DFT results

formula, space group, functional, remark, ΔE relative to the I-4 configuration [meV per atom]
Ag₂GaBSe₄, Aem2, WC, doubtful: it includes the strain energy of another functional's geometry, 35.35